{"compound": "In₂Al₂PSb₃", "space_group": "P1", "system": "point defect Sn_{Sb} (site 2 of 3), 1 of 12 replaced", "method": "DFT-PBEsol", "substitution energy [eV]": 0.88}
{"compound": "wolframite-type ScNbO4", "space_group": "P2/c", "system": "Ir substituting for Sc, 1 in 8", "method": "r²SCAN+D3(BJ)-ATM", "substitution energy [eV]": 8.77}
{"compound": "Li2MgMnF6", "space_group": "R3", "system": "Pb substituting for Li (site 1 of 2), 1 in 8", "method": "DFT-PBEsol", "substitution energy [eV]": 5.36}
{"compound": "TiSn₃SSe₇", "space_group": "Pm", "system": "point defect Te_{Se} (site 3 of 7), 1 of 14 replaced", "method": "N12", "remark": "doubtful: it includes the strain energy of another functional's geometry", "substitution energy [eV]": 0.49}
{"compound": "CsLaTe₂", "space_group": "R3̄m", "system": "point defect P_{Te}, 1 of 14 replaced", "method": "r²SCAN+D3(BJ)-ATM", "substitution energy [eV]": 2.63}
{"compound": "Ga2S2Te", "space_group": "I41md", "system": "Rh substituting for Ga, 1 in 16", "method": "DFT-PBEsol", "substitution energy [eV]": 1.99}
{"compound": "Zr₄GaSb", "space_group": "P4/mcc", "system": "point defect Hg_{Ga}, 1 of 4 replaced", "method": "PET-OMAD-S (machine-learned potential)", "substitution energy [eV]": 1.22}
{"compound": "La₃Pt₃Ge", "space_group": "P1̄", "system": "point defect Sb_{Ge}, 1 of 4 replaced", "method": "MS0", "remark": "doubtful: it includes the strain energy of another functional's geometry", "substitution energy [eV]": -0.02}
{"compound": "Th₅Pb₃", "space_group": "P6₃/mcm", "system": "point defect Zr_{Th} (8-fold site), 1 of 20 replaced", "method": "BEEF-vdW", "substitution energy [eV]": 0.14}
{"compound": "Ti3AlC2", "space_group": "P63/mmc", "system": "Au substituting for Al, 1 in 8", "method": "MACE-MPA-0 (machine-learned potential)", "substitution energy [eV]": 0.13}
{"compound": "BaLaAl₂Ge₂", "space_group": "P3̄m1", "system": "point defect Hg_{Al}, 1 of 8 replaced", "method": "DFT-HSE06", "remark": "doubtful: it includes the strain energy of another functional's geometry", "substitution energy [eV]": 0.08}
{"compound": "Mo₃ReS₄Se₄", "space_group": "Imm2", "system": "point defect Sc_{Mo} (next to 4 S and 2 Se), 1 of 6 replaced", "method": "DFT-HSE06", "remark": "doubtful: it includes the strain energy of another functional's geometry", "substitution energy [eV]": -2.23}